Calculated properties

formula & space group & theory & computed smallest vertical gap relative to the band gap Eg, both from DD-RSH-CAM [eV] \\
\hline
defect chalcopyrite cadmium aluminum selenide & - & DD-RSH-CAM with spin-orbit coupling & 0.00 \\
tetragonal Cs2HgSnTe4 & I-42m & DD-RSH-CAM with spin-orbit coupling & 0.70 \\
trigonal lutetium oxysulfide & P-3m1 & DD-RSH-CAM with spin-orbit coupling & 0.07 \\
rhombohedral CsK2Ag3P2 & R-3m & DD-RSH-CAM with spin-orbit coupling & 0.00 \\
calcium metaborate(II) & - & DD-RSH-CAM & 0.00 \\
beta-Cu2HgI4 & I-42m & DD-RSH-CAM with spin-orbit coupling & 0.00 \\
Cd2P2Se6 & R-3 & DD-RSH-CAM with spin-orbit coupling & 0.24 \\
tetragonal Cs2SrH4 & I4/mmm & DD-RSH-CAM with spin-orbit coupling & 0.00 \\
hexagonal boron nitride & P63/mmc & DD-RSH-CAM & 0.55 \\
monoclinic Ag2In2GeS6 & Cc & DD-RSH-CAM with spin-orbit coupling & 0.00 \\
monoclinic Ba4CdZnP4 & Cm & DD-RSH-CAM with spin-orbit coupling & 0.00 \\
cadmium thiogallate (CdGa2S4) & - & DD-RSH-CAM with spin-orbit coupling & 0.00 \\
rhombohedral Ba3GaSnH5 & R3m & DD-RSH-CAM with spin-orbit coupling & 0.61 \\
cubic Na3TlCl4 & Pm-3m & DD-RSH-CAM with spin-orbit coupling & 0.00 \\
orthorhombic lithium borohydride & Cmc21 & DD-RSH-CAM & 0.29 \\
orthorhombic antimony selenoiodide & Pnma & DD-RSH-CAM with spin-orbit coupling & 0.03 \\
tetragonal lithium aluminum telluride & I-42d & DD-RSH-CAM with spin-orbit coupling & 0.00 \\
monoclinic scandium sesquichloride & C2/m & DD-RSH-CAM & 0.05 \\
RbTlSbF5 & Cm & DD-RSH-CAM with spin-orbit coupling & 0.31 \\
orthorhombic cesium lead bromide & Cmcm & DD-RSH-CAM with spin-orbit coupling & 0.12 \\
Tl2InBr3 & P-3m1 & DD-RSH-CAM with spin-orbit coupling & 0.30 \\
triclinic S2O7I3Cl3 & P1 & DD-RSH-CAM with spin-orbit coupling & 0.07 \\
SrMg2N2 & P-3m1 & DD-RSH-CAM with spin-orbit coupling & 0.00 \\
tetragonal Cs2Tl3I5Br2 & P4/mmm & DD-RSH-CAM with spin-orbit coupling & 0.00 \\